DFT results

TaN(100) (cubic, clean, distorted), O atom (bonded to O, and to Ta of the surface; one of 2 alike) of intact adsorbed O3, surface coverage 0.65 nm⁻² by r²SCAN ΔSCF on r²SCAN+rVV10 geometries (remark: its lab check passed, but had no case like this; the thin slab distorts; the surface is metastable, as it has a lower form; the slab is probably too thin, so it may be 0.4 eV off; at best metastable, as a reacted form is lower) => core-level O 1s binding energy (from the Fermi level, calibrated to one measured line) 531.28 eV
HfZrO4 (hafnium zirconate) (#7), complex of the O self-interstitial and a Ta-for-Hf substitution, polar orthorhombic phase, Hf and Zr in alternate (001) planes, charge -1, atom: O with 1 Ta at 2.04 Å, 2 Zr at 2.10 to 2.12 Å and 5 O at 2.29 to 2.52 Å, part of the defect by r²SCAN ΔSCF (remark: such values missed their lab check) => core-level O 1s binding-energy shift (relative to the mean over O's sites in the perfect crystal) -0.71 eV, initial-state part of the O 1s shift (relative to the mean over O's sites in the perfect crystal) -0.54 eV, final-state (screening) part of the O 1s shift (relative to the mean over O's sites in the perfect crystal) -0.17 eV
bixbyite diindium trioxide, C-for-O substitution, total magnetic moment 1 μB for q = +5 and 0 μB for q = +4, metastable configuration at q = +4 by DD-r²SCAN (remark: it has rearranged away from the named sites; one charge is never the lowest (negative U); the same atoms are lower as another defect; an unsure charge correction) => transition level above valence band (+5/+4) 2.00 eV, transition level below conduction band (+5/+4) 1.52 eV
Si(111):Br with one Br per top Si, etch step (*Si)3SiBr + Cl(g) → Si-Cl-Si, with the radical bridging the two atoms whose bond has parted (Cl• breaking the Si-Si back bond), periodic surface cell, 1.15 nm² in area by r²SCAN+rVV10 (remark: the gas has taken charge in one state, which semilocal DFT tends to put too low; the saddle covers only a later part of the step) => zero-point correction to the activation barrier (from the adsorbed state) 0.00 eV
reaction Ru(PhEt)(chd)* → Ru(cyclo[C(CHCH3)CHCHCHCHCH])(chd)* + H* on Ru(0001) precovered with 7.5 CO per nm², 1.59 nm² cell, PhEt: ethylbenzene, chd: 1,3-cyclohexadiene by RPBE//rev-vdW-DF2 (remark: the barrier may be too high, as the path starts above the reactants' lowest state; the reactant is unbound in this method, so this means little) => activation barrier from the adsorbed reactant 0.91 eV
β-Si3N4 (P63/m), Mg on Si's site next to Si on N's site, charge -1, on the N site with 3 Si at 1.73 Å, atom: Mg with 4 N at 1.92 to 2.50 Å and 1 Si at 2.50 Å, part of the defect by HSE06 ΔSCF on r²SCAN geometries (remark: such values missed their lab check, which had only other elements; the frozen core may make Mg's shifts 10 to 20% too large) => core-level Mg 2p binding-energy shift (relative to Mg on Si's site at charge -2) 1.19 eV
orthorhombic HfO2 (hafnium(IV) oxide) (#29), W-for-Hf substitution, charge -3, spin 1/2, about C1 symmetry, nucleus: O with 3 Hf at 2.03 to 2.15 Å, 3.11 Å from the atom with the most spin by PBEsol on HSE06 geometries (remark: the electron may be partly the host's own) => isotropic ¹⁷O hyperfine coupling a -14.3 MHz, axial ¹⁷O hyperfine coupling b (A∥ = a + 2b) -3.56 MHz, quadrupole coupling eQVzz/h of ¹⁷O 1.65 MHz, net spin on the atom (in its Voronoi cell) 0.034 electrons
zero-bias junction of w-Al0.67Sc0.33N(0001) with Ti-terminated TiN(111) on both sides, 8 cation planes thick, ordered alloy with zigzag chains of the rarer cation, rock-salt TiN strained to fit the film, abrupt single-domain model, polarized from bottom to top, with one N vacancy in the layer of cation plane 7 from the bottom, one per 55 Å², neutral cell, planes counted from the interface that the polarization points away from by r²SCAN+rVV10 (remark: not checked against measurements; the electrode is strained by up to 5.6%) => density of states at the Fermi level in cation plane 1 0.049 per eV per cation, density of states at the Fermi level in cation plane 2 0.0073 per eV per cation, density of states at the Fermi level in cation plane 3 0.00075 per eV per cation, density of states at the Fermi level in cation plane 4 0.00013 per eV per cation, density of states at the Fermi level in cation plane 5 0.00017 per eV per cation, density of states at the Fermi level in cation plane 6 0.0014 per eV per cation
amorphous SiO2 with 4.1 OH/nm², reaction O-H* + O-GeI3* → (O)2GeI2* + HI (later ligand exchange; following O-H* + GeI4 → O-GeI3* + HI; the grafted Ge is bonded to one O of the surface), slab model with a 1.45 nm² lateral cell by r²SCAN+rVV10 (remark: one patch of a glass that a learned potential made) => H-I distance at the transition state (a bond that the reaction forms) 2.12 Å, Ge-O distance at the transition state (a bond that the reaction forms) 1.93 Å, O-H distance at the transition state (a bond that the reaction breaks) 1.06 Å, Ge-I distance at the transition state (a bond that the reaction breaks) 3.40 Å, lower bound on the transition state's imaginary frequency 43 cm-1
*SiCl2CH2CHCH2 → *SiClCH2CHCH2 + *Cl on the Co/Si-terminated CoSi2(110) facet by harmonic transition-state theory on r²SCAN+rVV10//rev-vdW-DF2 (remark: the same calculation in rev-vdW-DF2 missed its lab check on barriers) => log10 of the forward rate constant in s⁻¹ (200 °C) 11.4, log10 of the forward rate constant in s⁻¹ (300 °C) 11.6, log10 of the forward rate constant in s⁻¹ (400 °C) 11.8
In-Ga-Zn oxide (amorphous, 3:2:1 metal atomic ratio), O atom (of a hydroxyl; neighbours In at 2.26 Å (which has 6 O), In at 2.28 Å (7 O), In at 2.39 Å (6 O), In at 2.54 Å (6 O); H at 0.981 Å; 0.98 Å from the defect) at interstitial H (charge +1; as a hydroxyl; nearest metals In at 2.6 Å, In at 2.7 Å, In at 2.7 Å, Ga at 2.8 Å and In at 3.0 Å), 1 eV smearing, energy calibration from the experimental ZnO peak position by LAK with a full core hole on r²SCAN geometries (remark: not checked against measurements; a learned potential made the glass) => peak cross-section of the O K-edge absorption (1st of 2 peaks) 1.25 Mb, peak cross-section of the O K-edge absorption (2nd of 2 peaks) 0.91 Mb
parallel bilayer GaS sliding from the AbbA BccB to the AbbA CaaC configuration, ε_biaxial = -2%, registry given bottom first, anions in caps by optB86b-vdW (remark: the same calculation in r2SCAN+rVV10 missed its lab check) => width of a shear domain wall (Frenkel-Kontorova model) 4.56 nm
intermediate in the aqueous cleavage of the Si-C bond of Si(OH)3-CH2F (a cluster model of a low-k film, as made or after a plasma) by acid hydrolysis with H3O⁺, 3 further explicit waters, etchant at 1 mol/L, associative path; at this point: adduct by ωB97M-V/SMD//B3LYP-D4 => Si-C Wiberg bond order (bond to the leaving group) 0.74, intrinsic atomic orbital charge on the central Si 1.79 e, intrinsic atomic orbital charge on the leaving C -0.38 e
a single Ni adatom on monolayer h-BN under 3% of biaxial tension by transition-state theory on HSE06//r²SCAN+rVV10 with r²SCAN+rVV10's prefactor (remark: the same calculation in r2SCAN+rVV10 missed its lab check on barriers; it may desorb before it hops) => rate per path of hopping in the easiest direction (25 °C) 910000 s⁻¹, rate per path of hopping in the easiest direction (100 °C) 1.8e+07 s⁻¹, rate per path of hopping in the easiest direction (250 °C) 5.5e+08 s⁻¹, rate per path of hopping in the easiest direction (400 °C) 3.6e+09 s⁻¹
Li/Hf co-substituted AlN in the layered hexagonal phase, kept flat, with cation-site fractions of 8.33% and 16.7%, respectively, relaxed lattice parameters and positions (zero stress), one Al36Hf8Li4N48 SQS, no configurational averaging by DFT-PBEsol (remark: not checked against measurements) => energy relative to the wurtzite phase 67.1 meV per formula unit
a bilayer of ZrSSe (S-Zr-Se from the bottom) on HfSe2 in AbC AcB stacking, sites lettered from the bottom, anions in capitals, strained to a common lattice by rev-vdW-DF2 (remark: not checked against measurements; sensitive to the choice of valence shells) => interlayer spacing between the facing atomic planes 3.054 Å
In-Ga-Zn oxide (amorphous, 1:4:1 metal atomic ratio), O atom (bonded to 1 In and 2 Ga; 2.53 Å from the defect) at an O vacancy holding one H (charge +1; as H on metal; the missing O was bonded to 3 Ga; nearest metals Ga at 1.7 Å, Ga at 1.9 Å, Ga at 2.4 Å, Ga at 3.6 Å and Ga at 3.8 Å) by LAK on r²SCAN geometries (remark: such values missed their lab check; a learned potential made the glass) => quadrupole coupling C_Q of ¹⁷O 5.10 MHz
amorphous In-Ga-O with In:Ga = 2:1, O atom (bonded to 3 In; 3.76 Å from the defect) at interstitial H (charge +1; as a hydroxyl; nearest metals In at 2.3 Å, Ga at 2.4 Å, Ga at 2.7 Å, In at 3.0 Å and In at 3.2 Å) by LAK on r²SCAN geometries (remark: such values missed their lab check; a learned potential made the glass) => quadrupole coupling C_Q of ¹⁷O 2.43 MHz
In-Ga-Zn oxide (amorphous, 2:1:3 metal atomic ratio), Ga atom (bonded to 5 O; to 4 O without the defect; 3.41 Å from the defect) at interstitial H (charge -1; as a hydroxyl; nearest metals Zn at 2.4 Å, Ga at 2.5 Å, Ga at 2.5 Å, Ga at 2.6 Å and Zn at 3.3 Å) by DFT-r2SCAN (remark: not checked against measurements; a learned potential made the glass; metals trap two of the electrons, and in HSE06 such forms are almost never as stable as charge +1; includes a lasting rearrangement of the glass; without the cell's charged background, about 0.2 eV higher per unit of positive charge; with the core hole its sign may differ) => initial-state Ga 1s binding-energy shift (relative to its element's mean in the defect-free film) 0.08 eV, initial-state Ga 1s binding-energy shift (relative to the same atom without the defect) -0.25 eV
XeF2 adsorbed on the hydroxylated (010) surface of β-Ga2O3 bearing 5.8 terminal OH/nm² and 5.8 bridging OH/nm², coverage 0.73 × 10¹⁴ cm⁻², molecular state by ωB97M-V//r²SCAN+rVV10 (remark: not checked against measurements; at best metastable, as a reacted form is lower in r2SCAN+rVV10) => adsorption energy (negative if bound) -0.78 eV
amorphous Ga-Zn oxide (Ga:Zn = 5:1), O atom (bonded to 3 Ga; 3.87 Å from the defect) at interstitial H (charge +1; as a hydroxyl; nearest metals Ga at 2.3 Å, Ga at 2.4 Å, Ga at 2.6 Å, Zn at 2.6 Å and Ga at 3.1 Å) by HSE06 on r²SCAN geometries (remark: such values missed their lab check; a learned potential made the glass) => quadrupole coupling C_Q of ¹⁷O 5.51 MHz
tetragonal Os2Al3 (#139), freestanding 0.36 nm (101) film, 6 atomic layers, symmetric Al termination, as-cut d12 = 0.59 Å to the subsurface Al layer, T = 300 K, I ∥ [010] by DFT-r2SCAN (remark: not checked against measurements) => ballistic conductance per width 2.72 G₀/nm, ballistic conductance per cross-sectional area 0.579 ×10¹⁵ S/m², ratio to the bulk's ballistic conductance per area 1.08, ratio to the bulk's conductivity (at the same constant relaxation time) 0.593
2H-aluminium nitride, Al self-interstitial, total magnetic moment 1 μB for q = 0 and 0 μB for q = -1, metastable configuration at q = -1 by HSE06 + one-dimensional multiphonon theory (remark: depends on where the coupling is taken; such values missed their lab check badly, and real capture can be far faster) => direct multiphonon capture cross-section at 300 K (electron capture at charge 0) 9.6e-19 cm², direct multiphonon capture cross-section at 150 K (electron capture at charge 0) 9.9e-19 cm², direct multiphonon capture cross-section at 450 K (electron capture at charge 0) 1e-18 cm², direct multiphonon capture coefficient at 300 K (electron capture at charge 0) 2.1e-11 cm³/s, activation energy of the capture cross-section near 300 K (electron capture at charge 0) 0.00 eV
In-Ga-Zn oxide (amorphous, 2:3:1 metal atomic ratio), O atom (bonded to 3 In and 1 Zn; 3.00 Å from the defect) at interstitial H (charge +1; as a hydroxyl; nearest metals Ga at 2.6 Å, Zn at 2.6 Å, In at 2.7 Å, In at 2.7 Å and In at 2.7 Å) by DFT-r2SCAN (remark: such values missed their lab check; a learned potential made the glass; the structure isn't a minimum in HSE06; includes a lasting rearrangement of the glass) => quadrupole coupling C_Q of ¹⁷O -2.01 MHz, field-gradient asymmetry η 0.70